| Formula | Space group | System | lab value | Functional | Result |
|---|---|---|---|---|---|
| WC-type NbN | - | -2.4% (10-10) biaxial strain, out-of-plane dimension fixed | unstrained NbN (δ, cubic, Fm-3m): band gap = 0 eV (a metal, no gap) | LDA | calculated band gap 0.00 eV |
| B3 AlAs | - | +1.5% biaxial strain parallel to (001) | unstrained AlAs (zincblende, F-43m): smallest direct gap = 3.14 eV (300 K, transmission) | GW (G0W0@LDA) | calculated smallest direct gap 2.057 eV |
| ordered Hf0.25Ti0.75O2 | No. 21 | - | - | r2SCAN | volume 12.1 Å³ per atom |
| BaAl2TiO6 | No. 155 | - | - | PBEsol+U | calculated band gap 1.57 eV |
| HfTi4MnNi6 | No. 164 | - | - | PBE | largest spin moment on one atom 2.480 μB |
| Pb2HfZrO6 | No. 123 | P = 8 GPa | - | LDA | lattice constant a 4.042 Å; lattice constant c 8.087 Å; density 9.803 g/cm³; mean distance to the nearest neighbour 2.184 Å; shortest distance from Zr to its first shell of neighbours 2.021 Å; longest distance from Zr to its first shell of neighbours 2.035 Å |
| TaWSe4 | - | isolated sheet | - | PBEsol | lattice constant a 3.353 Å; lattice constant b 5.813 Å; mean distance to the nearest neighbour 2.541 Å; height between the outermost atoms 3.381 Å |
| zinc blende CdS | - | P = 3 GPa | CdS (cubic, F-43m) at ambient pressure: density = 4.82 g/cm³ | PBE | density 4.830 g/cm³; mean distance to the nearest neighbour 2.527 Å; shortest distance from Cd to another atom 2.527 Å |